DFT results

r2SCAN meta-GGA run on SmCoSi2 (space group Cmcm), (061) face, spin-restricted finished: surface energy = 1.6 J/m²
r2SCAN meta-GGA run on GaTi4SbO12 (space group P21212), (010) face finished: surface energy = 1.3 J/m²
r2SCAN+rVV10 run on CuS2 (space group P2/m), (100) face finished: surface energy = 0.4 J/m²
r2SCAN+rVV10 run on Na3Cd4SbS8 (space group P-43m), (210) face (remark: perhaps lowered by a distortion) finished: surface energy = 0.2 J/m²
r2SCAN+rVV10 run on ordered TlSe0.5S0.5 (space group P4/mbm), (310) face finished: surface energy = 0.4 J/m²
r2SCAN meta-GGA run on Y2BeSi3 (space group P6/mmm), (11-20) face finished: surface energy = 1.4 J/m²
r2SCAN+rVV10 run on Ba2As (space group I4/mmm), (102) face finished: surface energy = 0.5 J/m²
r2SCAN+rVV10 run on As2O3 (space group P-421c), (001) face finished: surface energy = 0.1 J/m²
r2SCAN+U+rVV10 run on NaCu2VO4 (space group I-42m), (101) surface finished: surface energy = 0.7 J/m²
r2SCAN meta-GGA run on CsAgI2 (space group C2/c), (111) face (remark: perhaps lowered by a distortion) finished: surface energy = 0.1 J/m²
r2SCAN meta-GGA run on Nb4V3Mn11 (space group P-3m1), (11-22) face finished: surface energy = 2.3 J/m²
r2SCAN meta-GGA run on Nb2FeCo2Sb3 (space group R3m), (0001) face, different surface termination finished: surface energy = 0.5 J/m²
r2SCAN+rVV10 run on Li6SbOF (space group F-43m), (210) face finished: surface energy = 0.5 J/m²
r2SCAN meta-GGA run on LaCoSi2 (space group Cmcm), (010) face finished: surface energy = 1.4 J/m²
r2SCAN+rVV10 run on In5BiSb3As (space group R3m), (11-23) surface finished: surface energy = 0.5 J/m²
r2SCAN+rVV10 run on AgIn2O2(OH)4 (space group P-1), (01-1) surface (remark: may be polar) finished: surface energy = 1.2 J/m²
r2SCAN+D4 run on TeS2 (space group P212121), (021) face finished: surface energy = 0.1 J/m²
r2SCAN meta-GGA run on pyrochlore NaSbO3, (210) face (remark: may be polar) finished: surface energy = 1.4 J/m²
r2SCAN meta-GGA run on HfMn3Rh4 (space group Im-3m), (110) face finished: surface energy = 2.1 J/m²
r2SCAN+rVV10 run on BiCd2Cl7 (space group P21), (001) face finished: surface energy = 0.1 J/m²
r2SCAN meta-GGA run on Fe3Rh4 (space group C2/m), (010) surface finished: surface energy = 2.1 J/m²
r2SCAN+rVV10 run on ScNbMn4 (space group R3m), (01-12) face finished: surface energy = 2.2 J/m²
r2SCAN+rVV10 run on In2SnTe (space group I-42d), (211) face finished: surface energy = 0.5 J/m²
r2SCAN meta-GGA run on K3NaCd2Bi2O (space group Immm), (011) face finished: surface energy = 0.3 J/m²
r2SCAN meta-GGA run on NaAgSc2Se4 (space group R-3m), (0001) face finished: surface energy = 0.4 J/m²
r2SCAN meta-GGA run on Fe2CuBe2Al (space group P4/mmm), (001) face finished: surface energy = 2.0 J/m²
r2SCAN meta-GGA run on MgNb2O6 (space group P3), (10-10) surface finished: surface energy = 1.1 J/m²
r2SCAN meta-GGA run on Ti2CrMn (space group Fm-3m), (110) face finished: surface energy = 2.1 J/m²
r2SCAN meta-GGA run on BiNbReO6 (space group P21), (001) surface finished: surface energy = 0.9 J/m²
r2SCAN meta-GGA run on KBe4P3 (space group P-43m), (210) face finished: surface energy = 0.5 J/m²
r2SCAN meta-GGA run on BeNi3O4 (space group R3m), (10-14) face (remark: may be polar) finished: surface energy = 1.3 J/m²
DFT (PBEsol) run on MgVMo3N6 (space group P-6c2), (11-22) face finished: surface energy = 2.2 J/m²